Crystal; Symmetry; Theory; Remark; Result
LaSnSb2; C2221; r²SCAN+rVV10; elastically unstable; "elastic tensor component C44 -11.2 GPa; elastic tensor component C55 26.5 GPa; elastic tensor component C66 6.8 GPa"
C20H36N6NiS2; P-1; r²SCAN+rVV10; -; "principal component of the electric field gradient at the nickel site -14.1 ×10²¹ V/m²; ηQ(Ni) 0.09; Ni quadrupolar coupling constant CQ (absolute value) 55.1 MHz; Ni NQR frequency ν_NQR (highest line) 27.6 MHz; principal component of the electric field gradient at the sulfur site 20.9 ×10²¹ V/m²; ηQ(S) 0.02"
K2AuP; Cmcm; r²SCAN+rVV10; -; "electron effective mass along c 0.14 m_0; electron effective mass along the a axis 0.65 m_0; electron mass parallel to the b-axis 0.80 m_0"
Rb3LaSc2Te6; C2/m; r²SCAN+rVV10; -; "barycentre of the filled part of the Sc 3d band referenced to the valence band edge Ev -1.78 eV; tellurium 5s occupation number per atom 1.8; barycentre of the filled part of the Te 5s band referenced to the valence band edge Ev -10.07 eV; tellurium 5p occupation number per atom 4.9; barycentre of the filled part of the Te 5p band referenced to the valence band edge Ev -1.70 eV"
ordered Hf0.5Zr0.5SiO4; I-4m2; HSE06; -; calculated energy gap 6.54 eV
RbLiPuCl6; P-31c; HSE06; -; calculated Eg^dir 2.91 eV
TlIn(SeO4)2; C2/m; r2SCAN; -; V/N 16.6 Å^3/atom
Sr2Ag3Ge; Pmm2; r2SCAN; -; "Fermi-level DOS projected onto Sr 4d orbitals (per eV per Sr atom) 0.40; Fermi-level DOS projected onto Ag 4d orbitals (per eV per Ag atom) 0.030; Fermi-level DOS projected onto Ge 4s orbitals (per eV per Ge atom) 0.030; Fermi-level DOS projected onto Ge 4p orbitals (per eV per Ge atom) 0.60"
MgNi6Ge6; P6/mmm; r2SCAN; -; "Fermi-level DOS projected onto Ni 3d orbitals (per eV per Ni atom) 0.67; Fermi-level DOS projected onto Ge 4s orbitals (per eV per Ge atom) 0.11; Fermi-level DOS projected onto Ge 4p orbitals (per eV per Ge atom) 0.35"
Sr3In2Ga2; C2/m; r2SCAN; -; "volume-normalized absorption cross section of a small nanosphere in water (400–700 nm) 23 μm²/μm³; volume-normalized absorption cross section of a small nanosphere in water (700–1350 nm) 6.1 μm²/μm³"
defect chalcopyrite ZnGa2S4; -; r²SCAN with spin–orbit coupling; -; "ΔSO 0.075 eV; spin splitting of the valence band 0.00 meV; conduction-band spin splitting 0.00 meV"
Ba2InGaS5; Cmc21; r²SCAN+rVV10; -; "shear modulus 19.7 GPa; Young modulus 52.1 GPa; Poisson's ratio σ 0.32; ρ_calc 4.53 g cm⁻³; inverse volume compressibility 48.0 GPa; universal anisotropy 2.4"
Sr2Mg4Au3In; P-4m2; r2SCAN; -; V/N 24.6 Å^3/atom
MoNiAu2; P4mm; r2SCAN; -; "molybdenum 4d occupation number per atom 5.3; occupied Mo 4d band centre relative to EF -2.70 eV; nickel 3d occupation number per atom 8.8; occupied Ni 3d band centre relative to EF -1.96 eV; gold 5d occupation number per atom 9.7; occupied Au 5d band centre relative to EF -4.78 eV"
MnSn2I6; P-31m; r²SCAN+U+rVV10; -; "band gap pressure coefficient -55.2 meV/GPa; calculated ∂Eg/∂(ln V) 0.83 eV; calculated logarithmic volume derivative of the minimum direct bandgap 0.83 eV; log-log slope of magnetic moment versus volume 0.01; inverse volume compressibility 15.1 GPa"
InSnS3; P-31m; r²SCAN+rVV10; -; "Pugh ratio (K/G) 2.95; longitudinal sound velocity vL 3.23 km/s; transverse speed of sound 1.56 km/s; mean sound velocity vm 1.76 km/s; Debye temperature θD 180 K; amorphous limit of the lattice thermal conductivity 0.42 W m-1 K-1"
Gd2ZrO5; Cmcm; r2SCAN; -; "electron effective mass along c 0.57 m_0; electron mass parallel to the b-axis 0.64 m_0; electron effective mass along the a axis 0.69 m_0"
In6ReO12; R-3; HSE06; -; calculated energy gap 1.52 eV
Mg2NiIn3; Cmcm; r2SCAN; -; "principal component of the electric field gradient at the magnesium site 1.98 ×10²¹ V/m²; ηQ(Mg) 0.11; Mg quadrupolar coupling constant CQ (absolute value) 9.52 MHz; Mg NQR frequency ν_NQR (highest line) 2.85 MHz; principal component of the electric field gradient at the nickel site 1.24 ×10²¹ V/m²; ηQ(Ni) 0.58"
Ag2BiCl5; C2/c; r²SCAN+rVV10; -; barycentre of the filled part of the Cl 3p band referenced to the valence band edge Ev -2.91 eV
La2Ni3AgGa4; P-4m2; r2SCAN; -; "L* (CIELAB colour) 79; CIELAB a* 4; CIELAB yellow-blue coordinate b* 6; C* 7"
CsTcP; P4/nmm; r²SCAN+rVV10; -; magnetic moment 0.08 μB per atom
Ba3Ag2As4; C2/m; r²SCAN+rVV10; -; "average Bader charge of Ba 1.33 e; average Bader charge of Ag -0.20 e; average Bader charge of As -0.90 e"
BaMg2RhGa; P4/mmm; r2SCAN; -; "Mg quadrupolar coupling constant CQ (absolute value) 18.8 MHz; Mg NQR frequency ν_NQR (highest line) 5.55 MHz; principal component of the electric field gradient at the rhodium site -2.55 ×10²¹ V/m²; ηQ(Rh) 0.00; principal component of the electric field gradient at the gallium site -17.7 ×10²¹ V/m²; ηQ(Ga) 0.00"
NaMn2InBr6; C2/c; r²SCAN+U+rVV10; -; calculated Eg^dir 3.12 eV
Sr12Zn6Al; Im-3; r2SCAN; -; "Zn quadrupolar coupling constant CQ (absolute value) 10.7 MHz; Zn NQR frequency ν_NQR (highest line) 2.98 MHz; principal component of the electric field gradient at the aluminum site 0.00 ×10²¹ V/m²"
Au5Ge; C2; r2SCAN; -; calculated energy gap 0.00 eV
chalcopyrite AgGaS2; I-42d; r2SCAN; -; "average Bader charge of Ag 0.44 e; average Bader charge of Ga 1.33 e; average Bader charge of S -0.89 e"
Fr2RbInI6; Fm-3m; r²SCAN+rVV10; -; E_form -1.26 eV/atom
Ba4MnTa3O12; Im-3m; r²SCAN+U; -; "ε2 at 0.5 eV excluding the intraband (Drude) term 0.51; ε2 at 0.75 eV excluding the intraband (Drude) term 0.00; ε2 at 1 eV excluding the intraband (Drude) term 0.01; ε2 at 1.25 eV excluding the intraband (Drude) term 0.35; ε2 at 1.5 eV excluding the intraband (Drude) term 0.95; ε2 at 2 eV excluding the intraband (Drude) term 0.46"
W2Rh2Pt; C2/c; r2SCAN; -; "real part of the dielectric function at 633 nm 3.6; dielectric loss factor ε″ at 633 nm wavelength 35"
Ca2Y; P-3m1; r2SCAN; -; "L* (CIELAB colour) 81; CIELAB a* -2; CIELAB yellow-blue coordinate b* 5; C* 6"